Crystal; Symmetry; Method; Remark; Result
KIn4I5; I4/m; SG4; doubtful: it includes the strain energy of another functional's geometry; formation energy -0.64 eV/atom
Sc2C3N6; C2/m; PET-MAD-S 1.6 (machine-learned potential); -; "lowest optical phonon at the zone centre (negative if imaginary) 150.4 cm⁻¹; mean lattice thermal conductivity at 300 K 6.115 W/(m K); mean lattice thermal conductivity at 300 K with a single isotope of each element 6.118 W/(m K)"
dehydroxylated pyrophyllite (Al2Si4O11); P-1; PBEsol+D3(BJ); doubtful: it includes the strain energy of another functional's geometry; formation energy -2.83 eV/atom
Cd6ZnS7; R3m; r2SCAN0; -; calculated smallest direct gap 3.175 eV